Ir(111), with a quarter layer of O in fcc hollows (2×2), N atom (bonded to 2 N, and to Ir of the surface) of intact adsorbed benzotriazole, coverage 0.98 per nm² by RPBE ΔSCF on r²SCAN+rVV10 geometries (remark: its lab check passed, but had no case like this) => core-level N 1s binding energy (from the Fermi level, calibrated to one measured line) 400.68 eV
hydroxylated α-Al2O3(0001) termination with 15.3 μ-OH/nm², N atom (in C4H12NSi; bonded to 2 C and Si; accepting an H bond from O) of the adsorbed product of the step O-H* + SiH2(NEt2)2 → O-SiH2(NEt2)* + HNEt2, surface coverage 0.73 nm⁻² by PBEsol ΔSCF on r²SCAN+rVV10 geometries (remark: its lab check passed, but had no case like this; the product may have lower forms) => core-level N 1s binding energy (from the vacuum level of the adsorbate-free surface, calibrated to one measured line) 402.95 eV
amorphous Si3N4 bearing 4.3 NH2 groups and 4.3 NH groups per square nanometer, N atom (bonded to 3 H, and to Si of the surface; donating an H bond to N) of intact adsorbed NH3, surface coverage 0.86 nm⁻² by HSE06 ΔSCF on r²SCAN+rVV10 geometries (remark: its lab check passed, but had no case like this; one small patch, and a learned potential made the glass; the surface is metastable, as it has a lower form) => core-level N 1s binding energy (from the vacuum level of the adsorbate-free surface, calibrated to one measured line) 404.67 eV, core-level N 1s binding-energy shift (relative to the substrate's own line) 3.59 eV
OH-terminated α-cristobalite SiO2(101) bearing 4.9 single Si–OH groups per square nanometer, N atom (in C9H17HfN2; bonded to 2 C and Hf; accepting an H bond from O; one of 2 alike) of the adsorbed product of the step O-H* + HfCp(NMe2)3 → O-Hf(C5H5)(NMe2)2* + HNMe2, surface coverage 0.61 nm⁻² by r²SCAN ΔSCF on r²SCAN+rVV10 geometries (remark: its lab check passed, but had no case like this; the product may have lower forms) => core-level N 1s binding energy (from the vacuum level of the adsorbate-free surface, calibrated to one measured line) 403.52 eV
bare TiN(100), N atom (bonded to 3 F, and to Ti of the surface) of intact adsorbed NF3, coverage 0.86 per nm² by r²SCAN ΔSCF on r²SCAN+rVV10 geometries (remark: its lab check passed, but had no case like this; at best metastable, as a reacted form is lower) => core-level N 1s binding energy (from the Fermi level, calibrated to one measured line) 405.15 eV, core-level N 1s binding-energy shift (relative to the substrate's own line) 7.93 eV, initial-state part of the N 1s shift (relative to the substrate's own line) 9.27 eV, final-state (screening) part of the N 1s shift (relative to the substrate's own line) -1.34 eV
gaseous bis(1-dimethylamino-2-methyl-2-propoxo)germanium (Ge(dmamp)2), N atom (bonded to 3 C and Ge), isolated molecule by r²SCAN ΔSCF on r²SCAN+rVV10 geometries => core-level N 1s binding energy (from the vacuum level, calibrated to one measured line) 404.96 eV, core-level N 1s binding-energy shift (relative to N bonded to 3 H in gaseous NH3) -0.56 eV, initial-state part of the N 1s shift (relative to N bonded to 3 H in gaseous NH3) 1.49 eV, final-state (screening) part of the N 1s shift (relative to N bonded to 3 H in gaseous NH3) -2.05 eV
Si(100)-(2×1), with one H on each dimer atom, N atom (in C9H24HfN3; bonded to 2 C and Hf; one of 3 alike) of the adsorbed product of the step Si-H* + Hf(NEtMe)4 → Si-Hf(NEtMe)3* + HNEtMe, coverage 0.85 per nm² by HSE06 ΔSCF on r²SCAN+rVV10 geometries (remark: its lab check passed, but had no case like this; the product may have lower forms) => core-level N 1s binding energy (from the vacuum level of the adsorbate-free surface, calibrated to one measured line) 402.78 eV
(2×2)-O/Ru(0001) (0.25 ML, hcp hollow), N atom (in NH2; bonded to 2 H, and to 2 Ru of the surface) of the adsorbed product of the step NH3 → NH2* + H* (NH3 dissociates at a bond to H), surface coverage 0.99 nm⁻² by RPBE ΔSCF on r²SCAN+rVV10 geometries (remark: the product may have lower forms) => core-level N 1s binding energy (from the Fermi level, calibrated to one measured line) 398.02 eV